HISS run on Ba3IrO6 in C2/m (remark: not the ground state) finished: magnetic moment = 0.30 μB/atom
PBEsol run on Rb2NaMnF6, (100) thin film, about 12 Å thick, with H for the outermost F finished: magnetic moment = 0.40 μB/atom
PBEsol run on Co8In in I4/mmm finished: magnetic moment = 1.30 μB/atom
PBEsol run on U2O2Te in I4/mmm finished: magnetic moment = 1.19 μB/atom
PBEsol+U+SOC run on NdTeCl in P4/nmm finished: magnetic moment = 0.99 μB/atom
TM run on NiPSe3 in R-3, sheet, 2 layers (remark: not the ground state) finished: magnetic moment = 0.40 μB/atom
r2SCAN+rVV10 run on TaMnCo2 (110) in Fm-3m, 6.2 Å film finished: magnetic moment = 1.25 μB/atom
PBEsol+SOC run on Co2Ag in P-3m1 finished: magnetic moment = 1.10 μB/atom
r²SCAN run on NbMn4P2 in P42/mnm, (100) surface, 10.0 Å film finished: magnetic moment = 1.52 μB/atom
r²SCAN run on CsUAuTe3 (110) in Cmcm, 8.4 Å film finished: magnetic moment = 0.33 μB/atom
PBEsol run on ordered K0.5Na0.5RuO3 (001) in C2/c, 3.4 Å film (remark: not the ground state) finished: magnetic moment = 0.00 μB/atom
PBEsol run on CrIr4, (110) film, about 8 Å thick ({210} on the underlying cubic axes), with Ni for the outermost Ir finished: magnetic moment = 0.22 μB/atom
r²SCAN run on FeCo5 (110) in P4/mmm, 6.9 Å film finished: magnetic moment = 2.00 μB/atom
HISS run on EuIrSn2 (001) in Cmcm, 11.2 Å film finished: magnetic moment = 1.77 μB/atom
r²SCAN run on RbMgCrBr6, (11-20) film, about 10 Å thick, with Cl for the outermost Br finished: magnetic moment = 0.33 μB/atom
r²SCAN run on IrCo (001) in Pnma, 10.3 Å film finished: magnetic moment = 1.26 μB/atom
HSE06 run on Hf5NbFe4 (110) in P4/mmm, 6.6 Å film finished: magnetic moment = 0.44 μB/atom
r²SCAN run on Cr3Fe3GeAs2 (10-10) in P-62m, 10.2 Å film finished: magnetic moment = 1.94 μB/atom
SCAN+rVV10 run on FeCoPt in P-6m2 finished: magnetic moment = 1.73 μB/atom
r²SCAN run on IrCoNiAl3 in Amm2, (010) surface, 8.2 Å film finished: magnetic moment = 0.17 μB/atom
PBEsol run on HfTi2VO8, (001) thin film, about 10 Å thick (on the ordered crystal's own axes), with S for the outermost O finished: magnetic moment = 0.11 μB/atom
LDA run on Ti3Sn, (110) thin film, about 10 Å thick, with Pb for the outermost Sn finished: magnetic moment = 0.10 μB/atom
HSEsol run on PuTe (110) in Fm-3m, 6.5 Å film finished: magnetic moment = 3.00 μB/atom
HSE06 run on Cu4MnTe4 (001) in I-42m, 17.7 Å film finished: magnetic moment = 0.40 μB/atom
rev-vdW-DF2 run on orthorhombic CuGeO3 finished: magnetic moment = 0.19 μB/atom
PBEsol+SOC run on Co2Si3 (0001) in P-3m1, 18.5 Å film finished: magnetic moment = 0.06 μB/atom
LDA run on FePt5 (101) in P4/mmm, 8.0 Å film finished: magnetic moment = 0.62 μB/atom
vdW-DF2 run on Fe6Mn2Co in R-3 finished: magnetic moment = 1.92 μB/atom
HSE06 run on RhCoPt2 in R-3m, (11-20) surface, 9.4 Å film (remark: doubtful: the cells may be in different spin or electronic states, so their differences needn't come from the stated change) finished: magnetic moment = 1.12 μB/atom
B3LYP run on CaCu3SiGe3O12 in R-3 finished: magnetic moment = 0.15 μB/atom
optB88-vdW run on Cr5Ir (110) in P4/mmm, 4.0 Å film finished: magnetic moment = 0.00 μB/atom
HSE06 run on Y3MnAl3Si2 (10-10) in P-62m, 17.7 Å film (remark: not the ground state) finished: magnetic moment = 0.36 μB/atom